DFT results

According to HSE06 hybrid DFT, LiMgZnCoMn2O8 [P4_3, no. 78] has a maximum local moment m_max of 2.57 μB and a μ_0M_s of 0.52 T.
According to r2SCAN+rVV10, Sc4As3(001) surface [Pnma, no. 62] has an electron work function of 3.46 eV.
At the r2SCAN meta-GGA level, Gd2MoO5 [Cm, no. 8] shows an enthalpy of formation of -3.17 eV atom⁻¹.
According to r2SCAN meta-GGA, CaSi2Sb [P-1, no. 2] has a calculated density of 3.48 g/cm³, a formation energy with respect to competing phases of 96 meV atom⁻¹, an energy of cohesion of 3.94 eV atom⁻¹ and a Fermi-level density of states of 0.12 per eV per atom.
According to derived from diffusion Monte Carlo on cohesion (with LDA's fixed nodes) and from the RPA on formation and cohesion (on r2SCAN's orbitals), B24C3O2 [Cm] has a RPA underestimation of the cohesive energy of 0.41 eV atom⁻¹.
According to r2SCAN+U, Cd3Ni2SnO7 [R-3m, no. 166] has a computed smallest direct gap of 0.81 eV.
According to HSE06 hybrid DFT, CaCO3 [C2221] has a computed band-gap energy of 7.80 eV.
According to DFT (PBEsol), Ti3Mn3GaSi2 [P-62m, no. 189] has a calculated density of 6.15 g/cm³, a formation energy with respect to competing phases of 93 meV atom⁻¹ and a Fermi-level density of states of 0.85 per eV per atom.
Experiment gives CdTe (F-43m) a band gap of 1.45 eV (bulk). At the r2SCAN+rVV10 level, CdTe [Pbca, no. 61] shows a computed band-gap energy of 1.29 eV.
At the r2SCAN+U level, LaCo2F7 [Pnma, no. 62] shows a maximum local moment m_max of 2.63 μB, a μ_0M_s of 0.00 T and an E(lowest non-FM order) − E(FM) of -9 meV per magnetic atom.
According to r2SCAN meta-GGA, Sr2RuIO6 [P2_1/c, no. 14] has a maximum local moment m_max of 1.49 μB, a μ_0M_s of 0.00 T and an E(lowest non-FM order) − E(FM) of -11 meV per magnetic atom.
At the r2SCAN+rVV10 level, Li2Pd(OH)6(10-10) surface [P-3, no. 147] shows a surface energy σ of 0.43 J/m^2.
At the r2SCAN meta-GGA level, Hf2SiO6 [C2/c, no. 15] shows a computed band-gap energy of 5.37 eV.
At the r2SCAN+rVV10 level, MnCo2As2 [R3m, no. 160] shows a calculated density of 7.57 g/cm³, an energy of cohesion of 4.06 eV atom⁻¹ and a Fermi-level density of states of 0.392 per eV per atom.
According to r2SCAN meta-GGA, Cu10In4Ga5AlS20 [I-4, no. 82] has an enthalpy of formation of -0.70 eV atom⁻¹.
According to r2SCAN meta-GGA, Mn2Rh4SnGe [P4/mmm, no. 123] has a V/N of 14.5 Å³/atom.